{"formula": "low-density amorphous InGaZnO₄ (5.24 g/cm³)", "case": "O atom (bonded to 1 In, 1 Ga and 2 Zn; 3.48 Å from the defect) at interstitial H (charge +1; as a hydroxyl; nearest metals Ga at 2.5 Å, Ga at 2.6 Å, Zn at 2.6 Å, In at 2.7 Å and Ga at 2.9 Å)", "xc": "HSE06 on r²SCAN geometries", "remark": "such values missed their lab check; a learned potential made the glass; the sign means little, as η is near 1", "¹⁷O quadrupolar coupling constant C_Q [MHz]": 3.32}
{"formula": "cleavage of the Si–H bond in the SiGe cluster model SiH₂(GeH₃)–H by HF in aqueous solution", "case": "3 additional explicit water molecules, 1 M etchant, associative mechanism", "xc": "r²SCAN-D4/SMD//B3LYP-D4", "remark": "this method missed its lab check", "G(reactant complex) − G(separated reactants) at 25 °C [kJ/mol]": 27.0, "Gibbs energy of the addition intermediate at 25 °C measured from the isolated reactants [kJ/mol]": 70.6, "Gibbs free energy of TS2 (Si–H bond cleavage with H transfer) relative to the separated reactants at 25 °C [kJ/mol]": 69.8, "Gibbs energy ΔG of the post-reactive complex relative to the reactants at infinite separation (25 °C) [kJ/mol]": -30.6}
{"formula": "Cu", "sg": "No. 225", "case": "atomic nitrogen adsorbed on the (111) surface, unreconstructed (557) slab with close-packed, square-faceted steps and 12.4 Å terraces, 1 N per 7.6 Å of step length, occupying a 3-fold hcp hollow at the step with 2 step-edge and 1 terrace Cu neighbors", "xc": "PBEsol", "vertical position with respect to the bulk-terminated step edge (positive upward) [Å]": 0.93, "lateral distance from the unrelaxed step edge (positive towards the lower terrace) [Å]": -0.69, "shortest nitrogen-copper distance [Å]": 1.80}
{"formula": "the gas-phase ion-pair formation e⁻ + SnCl3(OPh) → SnCl3⁻ + OPh⁺ + e⁻", "xc": "PBE0-D3(BJ)//ωB97X-D3(BJ)", "remark": "not checked against measurements", "0 K thermochemical threshold energy [eV]": 6.89}